Calculated properties

crystal; symmetry; case; theory; V/N [Å3/atom]
Li2Ca2MgSiN4; C2/m; -; r2SCAN; 11.5
Be8Zn3TlTe12; P1; -; r2SCANh; 25.2
WTaLiO6; P42nm; -; r2SCAN; 11.2
Ti9H2; R3m; NM calculation; r2SCAN; 14.6
Ru8Bi2BaO24; Cm; -; r2SCAN+rVV10; 13.2
Ni3Te; P63/mmc; -; r2SCAN+rVV10; 12.7
RbY2InSe4; P2/m; -; r2SCAN+rVV10; 29.1
Cs2La2AsS2; R-3m; -; optB86b-vdW; 37.7